DFT results

orthorhombic NSeTi<sub>3</sub> in Cmcm; SevenNet-0 (machine-learned potential) (remark: without LO-TO splitting); top zone-centre optical mode 530 cm-1
TiTaNb3 in C2/m; DFT (PBEsol) (remark: without LO-TO splitting); top zone-centre optical mode 225 cm-1
rhombohedral CoFe<sub>6</sub> in R-3m; DFT (PBEsol) (remark: without LO-TO splitting); top zone-centre optical mode 305 cm-1
hexagonal CaPtSn in P-62m; PET-OMat-S (machine-learned potential) (remark: without LO-TO splitting); top zone-centre optical mode 205 cm-1
rhombohedral AsCdInS in R3m; PET-MAD-S 1.6+D3(BJ) (machine-learned potential) (remark: without LO-TO splitting); top zone-centre optical mode 274 cm-1
monoclinic Bi<sub>4</sub>CaY<sub>3</sub> in P2/c; DFT (PBEsol) (remark: without LO-TO splitting); top zone-centre optical mode 178 cm-1
monoclinic AuNbS<sub>3</sub> in P2<sub>1</sub>/m; rVV10 (remark: without LO-TO splitting); top zone-centre optical mode 414 cm-1
tetragonal BaInPdSn<sub>2</sub> in I4mm; MACE-MPA-0 (machine-learned potential) (remark: without LO-TO splitting); top zone-centre optical mode 152 cm-1